Simulation summary

Compound, Space group, System, Functional, Remark, Result, expt.
hexagonal TiZnO3, -, "Se_Zn center, 1 in every 8 substituted", WC, -, computed largest eigenvalue gap in the neighborhood of the Fermi level 1.621 eV; computed electronic gap between occupied and empty levels 1.206 eV, undoped TiZnO3 (R-3): band gap 3.1 eV
Pd4Sr2P3Sb, "P-4m2, no. 115", -, HSE06 hybrid DFT, -, average DOS within approximately ±0.4 eV of the Fermi level 0.388 states/eV per atom, -
PdPt4Fe5, "P2/m, no. 10", "Cr_Fe center (next to 4 Fe, 2 Pd and 6 Pt), 1 in every 20 substituted", HISS, doubtful: the cell isn't fully relaxed, average DOS within approximately ±0.4 eV of the Fermi level 0.209 states/eV per atom; spin polarization around the Fermi energy -24.57 %; total spin moment per cell 75.08 μ_B; max. atomic spin moment m_s 3.600 μ_B, -
Zn3MgSSe3, "Cm, no. 8", "(010) surface plane, 8.0 Å thin film", DFT-LDA, doubtful: it includes the strain energy of another functional's geometry, γ_surf 0.56 J/m2, -
TaTiMg, "P4/nmm, no. 129", "W_Ta center, 1 in every 8 substituted", r2SCAN meta-GGA, -, ΔE_sub -0.16 eV, -
Zr2Hf3Se7Te3, "P3m1, no. 156", "I_Se center (site 6 of 7), 1 in every 21 substituted", HSE06+D3(BJ), -, ΔE_sub 0.46 eV, -
CuPd8Ge2, "Immm, no. 71", -, DFT (PBEsol), -, Debye temperature derived from elastic moduli 296.2 K, -
CoNiZn2, Fm-3m, -, PET-OMat-S (machine-learned potential), -, lowest zone-center optical phonon frequency (negative if imaginary) 191.3 cm^-1, -